When an O atom (bonded to 2 In, 1 Ga and 1 Zn; to 2 In and 1 Zn without the defect; 1.64 Å from the defect) at an O vacancy with one H 3.9 Å away (charge -1; as H on metal; the missing O was bonded to 2 In and 1 Zn; the metals nearest to the vacant site are Ga at 1.1 Å, Zn at 1.8 Å, Zn at 2.0 Å, In at 3.3 Å and Zn at 3.4 Å) in amorphous indium gallium zinc oxide with an atomic ratio of In:Ga:Zn = 3:1:1 is calculated with LAK on r2SCAN geometries (remark: such values missed their lab check; a learned potential made the glass; it may ionize in a larger cell; metals trap two of the electrons, and in HSE06 such forms are almost never as stable as charge +1), the quadrupole coupling C_Q of ¹⁷O is -2.63 MHz.

When the V_O–Li_Ga center in β-Ga2O3 (on the Ga site with 4 O neighbours at a mean 1.84 Å and the O site with 3 Ga neighbours at a mean 1.91 Å, net spin 2 μB at charge +2 and 1 μB at charge +1) is calculated with DD-r2SCAN, the mass-weighted displacement ΔQ between the charge states (+2/+1) is 2.61 amu^½ Å and the largest displacement of an atom between the charge states (+2/+1) is 0.19 Å.

We ran HSE06 on r2SCAN geometries on an O atom (bonded to 4 In; 2.88 Å from the defect) at an O vacancy holding two H (charge 0; as two H on metals; the missing O was bonded to 4 In; nearest metals In at 2.1 Å, In at 2.2 Å, In at 2.3 Å, In at 2.4 Å and Ga at 3.2 Å) in amorphous indium gallium zinc oxide with an atomic ratio of In:Ga:Zn = 4:1:1 (remark: such values missed their lab check; a learned potential made the glass) and found that its quadrupole coupling C_Q of ¹⁷O is -2.55 MHz.

When an In atom (bonded to 5 O at 2.04 to 2.60 Å) in amorphous In-Ga-O with In:Ga = 1:5 (defect-free, quenched sample 3) is calculated with HSE06 on r2SCAN geometries (remark: such values missed their lab check, which had only other elements; a learned potential made the glass; the sign means little, as η is near 1), the quadrupole coupling C_Q of ¹¹⁵In is -217 MHz.

When the attack of HF in water that breaks the Si-Si bond of SiF3-Si(SiH3)2GeH3 (a model cluster for SiGe) (3 further explicit waters, etchant at 1 mol/L, associative path) is calculated with ωB97M-V/SMD//B3LYP-D4 (remark: this method missed its lab check), the Gibbs energy of the reactant complex relative to the separated reactants (25 °C) is 28.3 kJ/mol, the Gibbs energy of the first intermediate relative to the separated reactants (adduct, 25 °C) is 5.8 kJ/mol, the Gibbs energy of the second transition state relative to the separated reactants (Si-O forms, 25 °C) is 43.8 kJ/mol, the Gibbs energy of the second intermediate relative to the separated reactants (adduct, 25 °C) is 29.8 kJ/mol, the Gibbs energy of the third transition state relative to the separated reactants (Si-Si breaks and H transfer, 25 °C) is 87.5 kJ/mol and the Gibbs energy of the product complex relative to the separated reactants (25 °C) is -89.9 kJ/mol.

When the reaction Zr(N(CH3)2)3(Cp)* → Zr(N(CH3)2)2(Cp)* + N(CH3)2* on Al-terminated D023-ZrAl3(110) is calculated with harmonic transition-state theory on optB88-vdW//rev-vdW-DF2 (remark: the same calculation in rev-vdW-DF2 missed its lab check on barriers), the log10 of the forward rate constant in s⁻¹ (200 °C) is 9.5, the log10 of the forward rate constant in s⁻¹ (300 °C) is 9.9, the log10 of the forward rate constant in s⁻¹ (400 °C) is 10.1, the log10 of the backward rate constant in s⁻¹ (300 °C, per site at unit coverages) is -6.5 and the log10 of the reaction probability per collision from the gas (300 °C) is 0.0.

When CH3C(CH2)CH2* → CH3C(CH)CH2* + H* on Al/Cu-terminated θ-CuAl2(101) is calculated with harmonic transition-state theory on rev-vdW-DF2 (remark: this method missed its lab check on barriers; the surface itself rearranges), the log10 of the forward rate constant in s⁻¹ (200 °C) is 1.8, the log10 of the forward rate constant in s⁻¹ (300 °C) is 3.7 and the log10 of the forward rate constant in s⁻¹ (400 °C) is 5.1.

We ran rev-vdW-DF2 on Mo6 cluster adsorbed on the clean (-111) surface of monoclinic ZrO2 (lowest form found, unreacted with the surface) (remark: the same calculation in r2SCAN+rVV10 missed its lab check; rests on an intact structure that is metastable against reacting with the surface) and found that its binding energy per atom against isolated adatoms (positive if bound) is 2.69 eV and its energy to detach one atom as an isolated adatom is 3.53 eV.

When one impact of a neutral 25 eV Ar atom on NH2/NH-bearing β-Si3N4(0001) (6.0 and 6.0 per nm² respectively) after 6.0 exchanges per nm² of NH2 for F (incident along the normal, on a line that passes 0.14 Å from H 0.7 Å above the top and 0.53 Å from N 0.2 Å below the top, slab at 0 K) is calculated with r2SCAN molecular dynamics (remark: not checked against measurements; the total energy wasn't well conserved; one trajectory, not a mean), the kinetic energy of the reflected Ar is 4.11 eV and the share of its energy that the reflected Ar keeps is 16.4 %.

When gaseous SiCl2Br (name: bromodichlorosilyl radical) is calculated with binary-encounter-Bethe (BEB) theory on G0W0 levels//ωB97X-D3(BJ) (remark: not checked against measurements), the electron-impact ionization rate coefficient (Maxwellian electrons, kT = 2 eV) is 3.4e-16 m³/s, the electron-impact ionization rate coefficient (Maxwellian electrons, kT = 3 eV) is 3e-15 m³/s, the electron-impact ionization rate coefficient (Maxwellian electrons, kT = 5 eV) is 2e-14 m³/s and the electron-impact ionization rate coefficient (Maxwellian electrons, kT = 10 eV) is 1e-13 m³/s.

When one He atom captured by the Ni monovacancy in NiAl (Pm-3m, No. 221) (He next to 8 Al and 6 Ni) is calculated with r²SCAN, the shortest He-Al distance is 2.48 Å, the shortest He-Ni distance is 2.90 Å and the distance of He from the nearest ideal Ni site (a vacated one) is 0.00 Å.

We ran optB86b-vdW on r2SCAN geometries on Ag impurity in TiSi2 (Cmcm, No. 63) (rich limits set by the pure elements or spontaneous vacancies, ignoring other compounds) (remark: the same calculation in r2SCAN missed its lab check; this route is in doubt) and found that its equilibrium activation energy of diffusion by Ti vacancies, from its most stable site (Ti-rich) is 11.12 eV and its equilibrium activation energy of diffusion by Ti vacancies, from its most stable site (Si-rich) is 6.88 eV.

When the V_B–C_N center in BN (F-43m, No. 216) (charge -1, spin 1/2, about Cs symmetry, nucleus: N with 4 B at 1.56 to 1.59 Å, 2.48 Å from the atom with the most spin, mean of 2 alike) is calculated with r2SCAN on HSE06 geometries, the quadrupole coupling eQVzz/h of ¹⁴N is 0.06 MHz and the net spin on the atom (in its Voronoi cell) is 0.033 electrons.

When an extra La atom in amorphous W2C (relaxed from the largest voids, mean over sites) is calculated with PBEsol on r2SCAN geometries (remark: not checked against measurements; a learned potential made the glass), the solution energy (against bulk La) is 2.22 eV.

We ran ωB97M-V//ωB97X-D3(BJ) on gaseous Pt(MeCp)Me2(NH2) (name: amidodimethyl(methylcyclopentadienyl)platinum) (remark: not checked against measurements) and found that its vertical ionization energy is 7.98 eV, its adiabatic ionization energy is 6.85 eV, its adiabatic electron affinity (the anion is rearranged) is 0.98 eV and its anion vertical detachment energy (the anion is rearranged) is 2.97 eV.

We ran LC-ωPBE on a N3≡Ga• dangling bond near the HfO2/GaN(0001) interface (0.7 Å into the GaN from interface 1, the Ga face, (0001), of GaN against HfO2, total charge 0, reaction: Ga• + NH3 → Ga-NH2 + H) (remark: one path at one site in one model; the released atom ends up bonded, not free; the path may cross electronic states; an end point may not be fully relaxed; may include a change elsewhere in the stack; more than one step, with one saddle converged; the products have a lower arrangement; the end differs between HSE06 and r2SCAN; not checked against measurements) and found that its reverse barrier is 0.99 eV.

When the first transition state in the aqueous cleavage of the Ge-O bond of GeH(SiH3)2-OH (a cluster model of SiGe) by HF (3 further explicit waters, etchant at 1 mol/L, associative path; at this point: Ge-F forms and 4 H transfers) is calculated with ωB97M-V/SMD//B3LYP-D4, the Ge-O Wiberg bond order (bond to the leaving group) is 0.54, the intrinsic atomic orbital charge on the central Ge is 0.49 e, the intrinsic atomic orbital charge on the leaving O is -0.87 e and the Ge-F Wiberg bond order (forming bond) is 0.21.

We ran harmonic transition-state theory on rev-vdW-DF2 on the reaction SiH3Cl* → SiH2Cl* + H* on Ru/Si-terminated CsCl-type RuSi(110) precovered with 7.2 Cl per nm² (0.97 nm² cell) (remark: this method missed its lab check on clean surfaces' barriers; the surface itself rearranges; the layer rearranges into a higher form than its reference, and a lower one may exist) and found that its log10 of the backward rate constant in s⁻¹ (300 °C, per site at unit coverages) is 10.3 and its log10 of the reaction probability per collision from the gas (300 °C, if the layer doesn't block it) is -0.1.

When the Be_i–Al_Ga center in wurtzite GaN (charge +2, atom: N with 1 Be at 1.67 Å, 1 Al at 1.95 Å and 3 Ga at 2.05 to 2.12 Å, 1.7 Å from the defect) is calculated with r2SCAN ΔSCF (remark: such values missed their lab check), the core-level N 1s binding-energy shift (relative to the perfect crystal) is 1.36 eV, the initial-state part of the N 1s shift (relative to the perfect crystal) is 1.30 eV and the final-state (screening) part of the N 1s shift (relative to the perfect crystal) is 0.06 eV.

When interstitial nitrogen in the asymmetric Σ75 52.2° grain boundary (3 -4 0)/(2 -11 10) of body-centred cubic molybdenum (site ranked 104 of 147 from the most stable by a learned potential, 0.67 solute atoms per nm²) is calculated with r2SCAN + Landauer transport (remark: this method missed its lab check on pure metals' clean boundaries), the specific resistance added to the clean boundary's is 0.068 fΩ m², the specific resistance is 1.01 fΩ m², the mean electron reflection probability (incident from the (3 -4 0) grain) is 54.7 %, the mean electron reflection probability (incident from the (2 -11 10) grain) is 54.0 % and the Landauer conductance per area is 0.5372 ×10¹⁵ S/m².

When the band of the antisymmetric deformation of CH3 bonded to Si (4 modes per cell) at the reacting site after the step O-H* + O-SiMe2(NMe2)* → (O)2SiMe2* + HNMe2 (earlier: SiMe2(NMe2)2 binds at O-H and loses NMe2 as HNMe2) on InGaZnO4 (amorphous, surface OH: 6.9 nm⁻²) (1.2 nm² cell) is calculated with GGA-PBEsol (remark: not checked against measurements; one small patch, and a learned potential made the glass; the product may have lower forms; rough, from few k-points), the infrared intensity (per cell, summed over both in-plane directions) is 18 km/mol.

When a Cl atom (bonded to Hf; one of 4 alike) of intact adsorbed HfCl4 on α-cristobalite SiO2(101) with a surface NH2 density of 4.9 nm⁻² (coverage 0.61 per nm²) is calculated with r2SCAN on r2SCAN+rVV10 geometries (remark: one of several forms of this termination; the surface is metastable, as it has a lower form), the Bader charge of Cl (ground state) is -0.66 e, the Bader charge of Cl (with the core hole, counting its charge) is 0.06 e, the adsorbate's gain of Bader electrons with the core hole (which overstates the charge transfer) is 0.11 and the range of the initial-state Cl 2p3/2 shifts over the like atoms (highest less lowest) is 0.41 eV.

When an H atom (neighbours Ga at 1.53 Å (which has 3 O); nearest O at 2.64 and 2.75 Å) at an O vacancy holding two H (charge +2; as one H on metal and a hydroxyl; the missing O was bonded to 3 Ga; nearest metals Ga at 1.6 Å, Ga at 2.6 Å, Ga at 3.0 Å, Ga at 3.3 Å and Ga at 3.3 Å) in amorphous Ga-Zn-O with Ga:Zn = 5:1 is calculated with LAK on r2SCAN geometries (remark: such values missed their lab check, which had only other elements; a learned potential made the glass), the quadrupole coupling C_Q of ²H is 0.087 MHz and the field-gradient asymmetry η is 0.05.

We ran r²SCAN on vacancy-mediated migration of Al in Pd2Si (P-62m, No. 189) (on Pd's site, paired with a vacancy of Pd, rich limits set by the pure elements or spontaneous vacancies, ignoring other compounds) (remark: this method missed its lab check; diffusion in real samples may be far faster) and found that its activation energy of diffusion with equilibrium vacancies (Pd-rich) is 2.52 eV and its activation energy of diffusion with equilibrium vacancies (Si-rich) is 1.48 eV.